compound & symmetry & system & functional & remark & result \\
\hline
scandium titanium nitride (Sc$_{2}$TiN$_{3}$) & No. 164 & - & r2SCAN meta-GGA & - & ρ(300 K) for 8 nm × 8 nm wire (r2SCAN, SOC-corrected where applicable) 33.3 μΩ·cm; τ$_{Drude}$ (300 K, r2SCAN, SOC-corrected where applicable) 11.2 fs; resistivity due to phonon scattering at 77 K, calculated with Ziman's formula 1.25 μΩ·cm; r²SCAN intraband plasma frequency with spin-orbit coupling correction, if any 4.39 eV; d ln ρ$_{e}$-ph/dT at T = 300 K (r2SCAN, SOC-corrected where applicable) 0.478 % per K; r2SCAN electrical resistivity anisotropy ratio (max/min, including any SOC correction) 2.15 \\
Dy$_{2}$BC & No. 12 & - & r2SCAN meta-GGA & 4f moments left out & magnetic moment 0.0 Bohr magnetons per atom \\
Zn$_{2}$NiSeO$_{6}$ (201) & No. 15 & - & r2SCAN+U & - & specific surface energy 1.0 J m⁻² \\
Cd$_{3}$TeS$_{2}$ & No. 9 & - & r2SCAN meta-GGA & - & formation energy from the elements -0.7 eV/atom \\
M-YNbO$_{4}$ & - & - & r2SCAN, quasi-harmonic to first order & - & α$_{V}$/3 at 300 K (r2SCAN) 9.5 ppm/°C; average linear thermal expansion coefficient from 300 to 1000 K calculated with r2SCAN 10.7 ppm/°C; Grüneisen γ (300 K, r²SCAN) 1.61; r2SCAN thermal pressure coefficient at 300 K 4.09 MPa/K \\
lithium rhodium titanium oxide (LiRhTiO$_{4}$) & No. 74 & - & HSE06 hybrid DFT & - & formation energy from the elements -2.2 eV/atom \\
titanium aluminum nitride (Ti$_{4}$AlN$_{2}$) & No. 63 & (023) facet & r2SCAN meta-GGA & - & workfunction 3.6 eV \\
H-type La$_{2}$Si$_{2}$O$_{7}$ & - & - & HSE06 hybrid DFT & - & calculated band-gap energy 6.8 eV \\